First-principles data

Q: What does CHGNet 0.3.0 (machine-learned potential) give for rhombohedral SeTeZn2 (space group R3m) (-1% uniaxial strain along [0001]) (remark: without LO-TO splitting)?
A: The highest optical phonon frequency at Γ is 164 1/cm.